Simulation summary

monoclinic Rb6AlAs3 in No. 11 | r2SCAN+rVV10 shifted to the HSE06 gap | refractive index at long wavelengths: 2.49 | electronic permittivity: 6.21 | refractive index at 589 nm: 3.00 | birefringence at long wavelengths: 0.323 | birefringence at 589 nm: 0.502 | onset of direct absorption at 1 per μm: 1.40 eV
KYTe2 in R-3m | r2SCAN shifted to the HSE06 gap + SOC | refractive index at long wavelengths: 2.45 | electronic permittivity: 6.01 | refractive index at 589 nm: 2.73 | birefringence at long wavelengths: 0.159 | birefringence at 589 nm: 0.283 | onset of direct absorption at 1 per μm: 2.73 eV
rhombohedral MgCdTi2O6 in No. 146 | r2SCAN shifted to the HSE06 gap | refractive index at long wavelengths: 2.12 | electronic permittivity: 4.50 | refractive index at 589 nm: 2.18 | birefringence at long wavelengths: 0.147 | birefringence at 589 nm: 0.163 | Abbe number: 27
orthorhombic Cd2ZnTe2Se in No. 36 | r2SCAN+rVV10 shifted to the HSE06 gap | refractive index at long wavelengths: 2.63 | electronic permittivity: 6.91 | refractive index at 589 nm: 2.93 | birefringence at long wavelengths: 0.027 | birefringence at 589 nm: 0.032 | onset of direct absorption at 1 per μm: 1.84 eV